{"compound": "wurtzite aluminum nitride", "space_group": "No. 186", "system": "Zr(Al)-Y(Al), charge 0, spin 1/2, about Cs symmetry, nucleus: Al with 4 N at 1.86 to 1.90 Å, 3.21 Å from the atom with the most spin, mean of 2 alike", "method": "PBEsol on HSE06 geometries", "remark": "the sign means little, as η is near 1", "e²qQ/h of ²⁷Al [MHz]": 2.04}
{"compound": "α-alumina", "system": "Ca(Al) center, charge +2, spin 3/2, about C3 symmetry, nucleus: Al with 6 O at 1.85 to 1.97 Å, 1.88 Å from the atom with the most spin, mean of 3 alike", "method": "DD-PBE0 on HSE06 geometries", "remark": "the ground state is unsure", "e²qQ/h of ²⁷Al [MHz]": -1.18, "Voronoi spin population of the atom [electrons]": -0.004}